formula; symmetry; system; theory; remark; result
Hacac adsorbed on Al/Ru-terminated RuAl(110); -; Hacac: acetylacetone (enol); optB88-vdW//rev-vdW-DF2; the same calculation in rev-vdW-DF2 missed its lab check; "adsorption energy, with more negative values meaning stronger binding -1.76 eV; formation energy w.r.t. CH4(g) + H2O(g) + H2(g) 3.47 eV"
tetragonal N3Nb4; I4/mmm; one F atom captured by the Nb monovacancy, most stable of the nonequivalent Nb vacancy sites; r2SCAN+rVV10 on rescaled r2SCAN geometries; "not checked against measurements; the lowest interstitial has a host atom off its site, which may take a high barrier to reach"; "base-10 logarithm of the number of vacancies per host atom needed to bind half of the fluorine atoms at 100 °C -28.7; base-10 logarithm of the number of vacancies per host atom needed to bind half of the fluorine atoms at 400 °C -15.9; base-10 logarithm of the number of vacancies per host atom needed to bind half of the fluorine atoms at 800 °C -9.9"
silicon (Si); -; N_Si–Se_Si complex, charge 0, spin 1/2, about C3v symmetry, nucleus: Si with 4 Si at 2.35 to 2.41 Å, 5.91 Å from the atom with the most spin, mean of 6 alike; DD-PBE0 on HSE06 geometries; "the cell is far too small for this state; sensitive to the k-mesh"; local spin population from Voronoi analysis 0.007 electrons
V2N; P-31m; Si on V's site, rich limits set by the pure elements or spontaneous vacancies, ignoring other compounds; PBEsol on r2SCAN geometries; not checked against measurements; "defect formation energy of dissolved Si, V-rich chemical potentials, bulk Si reference 2.34 eV; defect formation energy of dissolved Si, N-rich chemical potentials, bulk Si reference 0.65 eV"
Si0.5Ge0.5(100)-(2×1), with one H on each dimer atom; -; etch step F2(g) → F (on a further Si) + F (on the site's own Ge), with the surface's Si-Ge and Ge-Si parted, and Si-Ge formed (the first reaction of F2 near the Ge-Ge back bond of (*Ge)(*Si)(*SiH)GeH), at a site with one Ge that starts bonded to H at 1.54, Si at 2.40, Si at 2.46 and Ge at 2.44 Å, 1.22 nm² cell; r2SCAN+rVV10; one random arrangement of the alloy; ZPE(product) − ZPE(separated reactants) 0.04 eV
monoclinic hafnium oxide; P21/c; Mg_Hf–Cu_i complex, charge +1, atom: Mg with 7 O at 2.02 to 2.58 Å and 1 Cu at 2.51 Å, part of the defect; r2SCAN ΔSCF; "such values missed their lab check, which had only other elements; the frozen core may make Mg's shifts 10 to 20% too large"; "Mg 2p core-level shift with respect to Mg_Hf in the -2 charge state 0.62 eV; initial-state Mg 2p binding-energy shift with respect to the Mg_Hf defect with charge -2 0.74 eV; Mg 2p XPS shift due to final-state effects (referenced to magnesium substituting for hafnium in the -2 charge state) -0.12 eV"
monoclinic zirconia; P21/c; Al_Zr–N_O complex, q = +3, S = 1/2, 3-fold coordinated O site with a mean Zr–O distance of 2.09 Å, approximate C1 symmetry; PBEsol on HSE06 geometries; -; "total net spin on aluminum atoms 0.01 electrons; total net spin on nitrogen atoms 0.50 electrons; total net spin on oxygen atoms 0.43 electrons; total net spin on zirconium atoms 0.06 electrons"
reaction Cu(hfac)(cod)* → Cu(cyclo[CH2CH2CHCHCH2CHCHCH])(hfac)* + H* on Al-terminated θ-CuAl2(001) precovered with 15.9 Al per nm²; -; 1.83 nm² cell, cod: 1,5-cyclooctadiene, hfac: hexafluoroacetylacetonate; rev-vdW-DF2; "this method missed its lab check on clean surfaces' barriers; the surface itself rearranges"; Ea from the adsorbed reactant 1.59 eV
amorphous In-Zn-O with In:Zn = 5:1; -; O atom (neighbours In at 2.11 Å (which has 6 O), In at 2.11 Å (5 O), In at 2.22 Å (5 O), In at 2.46 Å (6 O)), defect-free, melt-quenched sample 4, broadened by 1 eV, energy scale aligned to the experimental peak of ZnO; r2SCAN with a full core hole; "such values missed their lab check; a learned potential made the glass"; "leading-edge position of the O K-edge XAS at σ_abs = 0.25 Mb 531.34 eV; O K-edge absorption centroid position in the 528–548 eV window 538.01 eV; O K-edge XAS peak position (1st of 3 peaks) 532.8 eV; O K-edge absorption peak energy (2nd of 3 peaks) 540.1 eV; O K-edge absorption peak energy (3rd of 3 peaks) 545.8 eV"
HZO (HfZrO4); Pc; F_O–F_O complex, polar orthorhombic phase, Hf and Zr in alternate (001) planes, charge -1, spin 1/2, on the O site with 1 Hf and 2 Zr at a mean 2.11 Å and the O site with 1 Hf and 2 Zr at a mean 2.11 Å, about C1 symmetry, nucleus: Zr with 6 O at 2.09 to 2.55 Å and 1 F at 2.14 Å, 3.31 Å from the atom with the most spin; hybrid DFT (HSE06); "not checked against measurements; this charge is never the stable one"; "CQ(⁹¹Zr) 35.4 MHz; quadrupole asymmetry parameter 0.51"
hydroxylated α-cristobalite SiO2(101) (4.9 OH/nm², single silanols); -; etch step (*O)3Si(CF3) + HF(g) + H2O(g) → (*O)3SiF + CHF3(g) + H2O(g) (HF replacing CF3, with H2O as the proton's relay), 1.63 nm² surface cell; HSE06-D3(BJ)//r2SCAN+rVV10; -; "calculated electronic gap of the starting thin slab model, counting surface states 7.87 eV; E_HOMO (slab, before reaction, vs. vacuum) -9.34 eV; E_LUMO (slab, before reaction, vs. vacuum) -1.47 eV; calculated post-step slab gap (thin slab, incl. surface states, free of gaseous products) 7.75 eV; vacuum-aligned highest occupied level of the product slab, free of gaseous products -9.15 eV; vacuum-aligned lowest unoccupied level of the product slab, free of gaseous products -1.40 eV"
SiH3Cl* → SiH3* + Cl* on Br-precovered, Si-terminated tetragonal MoSi2(112) (6.5 Br/nm²); -; surface cell area 1.24 nm²; harmonic transition-state theory on optB88-vdW//rev-vdW-DF2; "the same calculation in rev-vdW-DF2 missed its lab check on clean surfaces' barriers; the surface itself rearranges; the layer rearranges into a higher form than its reference, and a lower one may exist; the layer has a lower arrangement that the search missed; the barrier may be too high, as the path starts above the reactants' lowest state"; log10 of the reverse rate coefficient in s⁻¹ per surface site at 300 °C, for unit coverages of the reacting species -4.7
rhombohedral Bi2Te3; R-3m; interstitial Pd; hybrid DFT (HSE06); this charge state isn't settled; "nearest-neighbor Pd-Te distance (charge state +2) 2.84 Å; nearest-neighbor Pd-Te distance (charge state +1) 2.83 Å"
bare a-Al2O3 surface; -; one impact of a neutral 25 eV Ar atom, 0° incidence, targeted 0.1 Å from the highest atom, which is O, passing 0.10 Å from O level with the top and 1.49 Å from Al 0.5 Å under the top, 0 K slab; r2SCAN molecular dynamics; "not checked against measurements; the total energy wasn't well conserved; one trajectory, not a mean; a learned potential made the glass"; "final translational energy E_f of scattered Ar 0.64 eV; fraction of incident energy retained by the reflected Ar 2.6 %"
4H-SiC(0001) surface with every top-layer Si capped by one H, after 6.1 H per nm² are exchanged for I; -; reaction H(surface) + HI(g) → I(surface) + H2(g), 0.98 nm² surface cell; RPBE//r2SCAN+rVV10; "r2SCAN+rVV10 missed its lab check on metals; on the hexagonally stacked one of this polytype's two terraces"; "average reaction energy from zero to this coverage 0.08 eV; mean reaction energy between 3.1 nm⁻² and this coverage 0.55 eV"
bare Au(111); -; ordered monolayer of the carboxylic acid C11H5F17O2 (R-COOH → RCOO* + ½ H2, R = 1H,1H,2H,2H-perfluorodecyl); BEEF-vdW on rev-vdW-DF2 geometries; "not checked against measurements; without the herringbone reconstruction; a small difference, which magnifies errors"; "differential reaction energy per molecule from 2.29 to 2.75 molecules/nm² (negative = favorable) 0.1 eV; differential reaction energy per molecule from 2.75 to 3.43 molecules/nm² (negative = favorable) -0.9 eV"